r2SCAN+rVV10 gives an Ag5BiPd6(010) slab in Cmmm, No. 65 (18.7-Å-thick slab) a work function of 4.7 eV.

DFT-r2SCAN gives a boron substitutional on carbon (B_C) (site 2 of 3) in C5GeSi5Sn in P3, No. 143 (1-in-30 replacement) (remark: doubtful: the moment doesn't fit the electron count, so bands are partly filled on this k-mesh) a net spin moment of the cell of 0.556 μB and a largest spin moment on one atom of 0.084 μB.